Calculated properties

Calculations on the reaction Hf(NMe2)4 → HfC8H24N4(H)* (in which the surface's O-H bond parts, with what it took from the surface in brackets; Hf(NMe2)4 = tetrakis(dimethylamido)hafnium) at a full inhibitor layer of methoxytrimethylsilane (bound by SiMe3(OMe) + H* → SiC3H9* + CH4O; 2.5 per nm²) on amorphous HfO2 surface with an OH density of 6.7 nm⁻² (1.19 nm² cell) with r2SCAN+rVV10 (remark: an unconfirmed saddle; one patch of a glass that a learned potential made) yield a qB(reacting O, TS) from Bader charge analysis of -1.32 e, a qB(reacting H, TS) from Bader charge analysis of 0.58 e and a qB(reacting N, TS) from Bader charge analysis of -1.21 e.

Calculations on the reaction C4H10O3P* + H* → C4H10 + HO3P* at a full inhibitor layer of butylphosphonic acid (bound by BuPO3H2 + OH* → PC4H10O3* + H2O; 3.4 per nm²) on amorphous SiO2 surface with an OH density of 4.1 nm⁻² (1.45 nm² cell) with r2SCAN+rVV10 (remark: one patch of a glass that a learned potential made; the slab has a lower form) yield a qB(reacting O, TS) from Bader charge analysis of -1.55 e, a qB(reacting H, TS) from Bader charge analysis of 0.26 e, a qB(reacting C, TS) from Bader charge analysis of -0.32 e and a qB(reacting P, TS) from Bader charge analysis of 3.52 e.

Calculations on the reaction [C4H7O2]* + Mo(CO)6 → [C4H7O2]Mo(CO)5* + CO at a full inhibitor layer of butanoic acid (bound by nPrCOOH + OH* → C4H7O2* + H2O; 4.5 per nm²), less one molecule per cell, on amorphous Al2O3 surface with an OH density of 7.2 nm⁻² (1.11 nm² cell) with r2SCAN+rVV10 (remark: an unconfirmed saddle; one patch of a glass that a learned potential made; the reference layer relaxed to a lower form; the slab has a lower form) yield a qB(reacting O, TS) from Bader charge analysis of -1.24 e, a qB(reacting Mo, TS) from Bader charge analysis of 1.48 e and a qB(reacting C, TS) from Bader charge analysis of 1.16 e.

Calculations on the reaction O-H* + MoOF4 → O-MoOF3* + HF on amorphous TiO2 surface with an OH density of 4.1 nm⁻² (1.46 nm² cell) with r2SCAN+rVV10 (remark: one patch of a glass that a learned potential made) yield a qB(reacting O, TS) from Bader charge analysis of -1.14 e, a qB(reacting H, TS) from Bader charge analysis of 0.67 e, a qB(reacting Mo, TS) from Bader charge analysis of 2.94 e and a qB(reacting F, TS) from Bader charge analysis of -0.73 e.